Calculations on the reaction O-H* + MoCl5 → O-MoCl4* + HCl at a full inhibitor layer of bis(dimethylamino)dimethylsilane (bound by SiMe2(NMe2)2 + H* → SiC4H12N* + C2H7N; 2.1 per nm²) on amorphous SiO$_{2}$ with 4.1 OH/nm² (lateral cell area: 1.45 nm²) with optB88-vdW//r²SCAN+rVV10 (remark: not checked against measurements; one patch of a glass that a learned potential made; the slab has a lower form) yield a transition-state energy (relative to the separated reactants) of 0.13 eV, an activation barrier (from the adsorbed state) of 1.16 eV, a shift of the transition-state energy by the inhibitor (inhibited less uninhibited surface, each at its best site) of 0.75 eV, a reaction energy (from the separated reactants to the adsorbed products) of 0.07 eV and a reaction energy (from the separated reactants to the separated products) of 0.10 eV. Calculations on the reaction Hf(MeCp)2Me(OMe) → C14H19HfO* + H* (by C-H scission; Hf(MeCp)2Me(OMe) = methoxo(methyl)bis(methylcyclopentadienyl)hafnium) at a full inhibitor layer of (dimethylamino)trimethylsilane (bound by SiMe3(NMe2) → SiC5H14N* + ½ H2; 1.9 per nm²), less one molecule per cell, on bare Ru(0001) (1.57 nm² cell) with rev-vdW-DF2//r²SCAN+rVV10 (remark: not checked against measurements; an unconfirmed saddle; other bonds change too; the inhibitors move aside, over an unknown barrier) yield a transition-state energy (relative to the separated reactants) of -1.10 eV and a shift of the transition-state energy by the inhibitor (inhibited less uninhibited surface, each at its best site) of 0.63 eV. With r²SCAN+rVV10, we obtain for the reaction [C6H5S]* + Mo(CO)6 → [C6H5S]Mo(CO)5* + CO at a full inhibitor layer of benzenethiol (bound by PhSH + NH2* → C6H5S* + NH3; 3.4 per nm²), less one molecule per cell, on amorphous Si3N4 with 4.3 NH2 and 4.3 NH per nm² (1.16 nm² cell) (remark: not checked against measurements; from a constrained structure, not a true saddle; its edge-sharing tetrahedra may be unusually reactive; one patch of a glass that a learned potential made; the slab has a lower form) a transition-state energy (relative to the separated reactants) of 1.73 eV and an activation barrier (from the adsorbed state) of 2.22 eV.